DFT results

Compound	Functional	Remark	Closest Si separation at the diffusion saddle point (lowest-barrier hop) [Å]	Δz from the clean surface's topmost atom, at the saddle point of the hop with the lowest activation energy [Å]	Bader charge at the saddle point for the most favorable hop [e]	abs(m<sub>s</sub>) of the adatom from Hirshfeld partitioning, saddle point of the lowest-barrier hop [μ_B]
single aluminum adatom on the bare NiSi(010) surface indexed in the Pnma setting with b as the smallest lattice parameter	r²SCAN+rVV10	the thin slab distorts; the surface is metastable, as it has a lower form	2.36	1.38	1.23	0.00